SiP (silicon monophosphide) in P-3m1 was studied in RPA@r2SCAN, where its E − E(R-3m) equals 8.73 meV per atom.

AlMoSi in P3_212 was studied in HISS, where its calculated band gap Eg equals 0.0 eV.